Simulation summary

Calculations on a C atom (in C4H12NO3Si; bonded to 3 H and C; one of 3 alike) of the adsorbed product of the step O-SiH2(NHtBu)* + O3 → O-SiH(NHtBu)(OOOH)* (earlier: SiH2(NHtBu)2 binds at O-H and loses NHtBu as tBuNH2) on low-cristobalite SiO₂ (101) facet terminated by single silanols at 4.9/nm² (surface concentration Γ = 0.61 nm⁻²) with r2SCAN ΔSCF on r2SCAN+rVV10 geometries (remark: not checked against measurements; the product may have lower forms) yield a core-level C 1s binding-energy shift (relative to C bonded to 3 H and C in gaseous SiH2(NHtBu)2) of 0.08 eV, an initial-state part of the C 1s shift (relative to C bonded to 3 H and C in gaseous SiH2(NHtBu)2) of 0.52 eV and a final-state (screening) part of the C 1s shift (relative to C bonded to 3 H and C in gaseous SiH2(NHtBu)2) of -0.44 eV.